DFT results

formula & space group & case & theory & remark & result \\
\hline
Sb$_2$Se$_2$Te & No. 160 & isolated sheet, 2 layers thick & HSE06 & - & calculated smallest direct gap 0.588 eV \\
PtS$_2$Se$_2$Zr & No. 6 & isolated sheet, layer number N = 1 & LDA & doubtful & ionization energy 6.04 eV \\
ordered Mg$_{0.5}$Zn$_{0.5}$Sn$_{0.5}$Si$_{0.5}$O$_3$ & No. 146 & - & PBEsol & - & electron effective mass 0.29 electron masses \\
cubic Laves phase Ir$_2$Y & - & - & rSCAN & doubtful: the average over energy may be far from the value at the Fermi level itself, and can even change the other way & density of states within about 0.4 eV of the Fermi level 0.716 states/eV per atom \\